Calculated properties

crystal  space group  system  method  net magnetization [Bohr magnetons per atom]
CaCu5-type lanthanum pentanickel  -  -  TPSS  0.24
MgFeO2  R-3m, #166  -  SCAN  1.00
TaNb2Co8Ni  Pmm2, #25  -  DFT (r2SCAN)  0.38
KCrS2  R-3m  spins ferromagnetic  DFT (PBE)  0.75
Mn2PtPd  Pmmm, #47  -  LDA (VWN)  0.00
FeTi2Te3Se  Cm, #8  -  DFT (PBEsol)  0.26
TiCrO3  R-3, #148  -  DFT-LDA  0.45
MgMnO2  Cm, #8  -  DFT (PBE)  0.00